crystal  space group  case  method  remark  result
a single Cu adatom on Pt(111) with a quarter monolayer of O  -  -  transition-state theory on r2SCAN+rVV10  not checked against measurements; the program warned about an electronic state; the added element's arrangement is assumed  adatom hop rate per path along the easy diffusion direction at 25 °C 1.8e+08 s⁻¹; adatom hop rate per path along the easy diffusion direction at 100 °C 1.2e+09 s⁻¹; adatom hop rate per path along the easy diffusion direction at 250 °C 1.1e+10 s⁻¹; adatom hop rate per path along the easy diffusion direction at 400 °C 3.8e+10 s⁻¹
sphalerite-type ZnO with Na and Sc occupying 8.33% and 8.33% of the cation sublattice, respectively  -  zero stress, one Zn40Na4Sc4O48 special quasirandom structure (SQS)  HSE06 on r2SCAN+rVV10 geometries  not checked against measurements  energy difference from the wurtzite phase, E − E_wurtzite 22.2 meV per formula unit
a Si dangling bond (backed by two O and one Ge) near the interface of SiO2 on Ge(001)  -  1.1 Å into the amorphous SiO2 from interface 2, total charge 0, reaction: Si• + NH3 → Si-NH2 + H  r2SCAN+rVV10  one path at one site in one model; the bonds that change differ from those named; the released atom ends up bonded, not free; the products have a lower arrangement; not checked against measurements  energy change from the isolated neutral dangling bond and gaseous NH3 to the final state -0.48 eV
a single F adatom on bare CoSi2(111), ending in a Si-Co-Si trilayer  -  -  rev-vdW-DF2  the same calculation in r2SCAN+rVV10 missed its lab check on barriers  lowest-barrier direction's hop activation energy 1.106 eV
monoclinic HfO2  P21/c  In on Hf's site next to interstitial Li, in its lowest form at each charge  DD-r2SCAN  not checked against measurements  algebraically smallest eigenvalue of P_ij, the elastic dipole tensor, in the 0 charge state (positive if the crystal expands) 1.9 eV; intermediate principal elastic dipole component, charge 0 (sign convention: positive = expansive) 4.5 eV; largest eigenvalue of the defect force-dipole tensor at charge 0 (positive when the defect expands the lattice) 11.0 eV
amorphous 5:1:6 indium-gallium-zinc oxide  -  Zn atom (bonded to 4 O at 1.95 to 2.02 Å), pristine, quenched model 7  LAK on r2SCAN geometries  such values missed their lab check; a learned potential made the glass  ⁶⁷Zn C_Q -14.1 MHz
amorphous In-Zn mixed oxide with a molar In-to-Zn ratio of 1:3  -  O atom (of a hydroxyl; neighbours Zn at 1.94 Å (which has 4 O), In at 2.06 Å (6 O); H at 0.999 Å; 1.0 Å from the defect) at interstitial H (charge +1; as a hydroxyl; nearest metals Zn at 2.3 Å, Zn at 2.5 Å, In at 2.6 Å, In at 2.9 Å and Zn at 2.9 Å)  LAK ΔSCF on r2SCAN geometries  a learned potential made the glass; includes a lasting rearrangement of the glass; without the cell's charged background, about 0.2 eV higher per unit of positive charge  ΔE_B(O 1s) with respect to the pristine-film O average 0.95 eV
HfSiO4  I41/amd  vanadium (V, which isn't a vacancy) on Hf's site, in its lowest form at each charge  DD-r2SCAN  the supercell may bias an open shell's anisotropy; not checked against measurements  gradient of formation energy against tensile biaxial strain, (001) plane, charge -2, p-type limit (E_F at VBM) -48 meV/%; minimum ∂E_form/∂ε over orientations, uniaxial tension along [100] with lateral relaxation, charge state -2, Fermi level at E_v -31 meV/%; formation energy change per unit tensile strain under [100] uniaxial stress, highest value over orientations, q = -2, E_F at the valence band maximum -15 meV/%